Crystal  Symmetry  System  Method  Calculated band gap E<sub>g</sub> [eV]  experiment
La<sub>6</sub>Cu<sub>2</sub>SiGeSe<sub>14</sub>  P3, No. 143  -2.4% uniaxial deformation along [1-100]  HSE06 hybrid DFT  2.34  -
SbN<sub>2</sub>S<sub>2</sub>  C2/m, No. 12  -  HSE12s  0.00  -
NaTlSeTe  I2<sub>1</sub>2<sub>1</sub>2<sub>1</sub>, No. 24  -  SCAN+rVV10  0.89  -
BaCu<sub>2</sub>Si  R-3m, No. 166  -  HSE06 hybrid DFT  0.00  -
Li<sub>2</sub>AgAsS<sub>4</sub>  I-42m, No. 121  -  GGA-PBEsol  1.26  -
YBiO<sub>2</sub>I<sub>2</sub>  P4mm, No. 99  -  DD-PBE0  2.88  -
pyrite-type titanium dioxide  Pa-3, No. 205  -  HSE06 hybrid DFT  2.93  TiO2 (phase not stated): band gap = 3.0 eV (bulk)
Ir2RhCu  I-4m2  on the lattice of Ir2RhPt  HSEsol  0.00  -
Ga2Al2PSb2As  C2  -  HSE06 hybrid DFT  1.51  -
Mg3Au2Cu  Cmmm  -  r2SCAN meta-GGA  0.00  -
Pt<sub>3</sub>STe<sub>3</sub>Se<sub>2</sub>  R3, No. 146  -  HSE06+D3(BJ)  0.00  -
Cu<sub>2</sub>InAlS<sub>4</sub>  I-42m, No. 121  same cell size and shape as Cu<sub>2</sub>GaAlS<sub>4</sub>  SCAN  1.19  -
dipotassium diselenide (KSe)  P6<sub>3</sub>/mmc, No. 194  -  HSE06 hybrid DFT  1.93  -
La<sub>2</sub>AuAg<sub>3</sub>  Pmm2, No. 25  at p = 1 GPa  OFR2  0.00  -
AlInSe<sub>2</sub>  Cm, No. 8  -  r2SCAN0  1.14  -
cadmium germanium phosphide chalcopyrite  -  (110) biaxial strain, ε = -3%  rMGGAC  1.55  unstrained CdGeP2 (I-42d): band gap = 1.8 eV
KAl2NbO6  C2/m  -  HSE06 hybrid DFT  4.87  -
SrP  Immm, No. 71  same cell size and shape as SrAs  r2SCAN meta-GGA  0.40  -
Mg<sub>4</sub>TaNbN<sub>6</sub>  C2, No. 5  -  HSE06 hybrid DFT  1.98  -
Cd<sub>2</sub>ZrO<sub>4</sub>  Imma, No. 74  -  HSE06 hybrid DFT  2.98  -
CdZn2STe2  I-4m2  -3% uniaxial strain along [001]  HSE06 hybrid DFT  1.81  -
Al<sub>2</sub>PbBr<sub>6</sub>  R3, No. 146  same cell size and shape as Ga<sub>2</sub>PbBr<sub>6</sub>  HSEsol  3.17  -
Hg<sub>2</sub>Zn<sub>3</sub>Se<sub>4</sub>Te  R3m, No. 160  (0001) in-plane biaxial strain of +1%, no out-of-plane cell relaxation  HSE06 hybrid DFT  0.64  -
CdZnO2  I41/amd  -  GGA-PBEsol  0.00  -
Nb5Ga  P2/m  +1.5% uniaxial strain along [100], other dimensions held  HSE06 hybrid DFT  0.00  -
Sr<sub>2</sub>Zn<sub>2</sub>In<sub>2</sub>GaPb<sub>3</sub>  C2, No. 5  -  r2SCAN+rVV10  0.00  -
boron nitride (BN)  Fmm2, No. 42  (010) biaxial strain, ε = -1%  DD-PBE0  5.34  unstrained BN (h-BN, P63/mmc): band gap = 5.9 eV (approximate)
Sn2Ge7Si  Imm2  -  HSE06 hybrid DFT  0.40  -
NiAs-type magnesium telluride  -  -  PBEsol+SOC  0.55  MgTe (phase not stated): band gap = 3.5 eV (approximate)
SnZr3STe7  P3m1  -  M06-SX  0.00  -
cobalt aluminide (CoAl)  P6/mmm, No. 191  -  GGA-PBEsol  0.00  CoAl (Pm-3m): band gap = 0 eV (metallic, no gap)
MgVPd<sub>2</sub>  P4/mmm, No. 123  -  HISS  0.00  -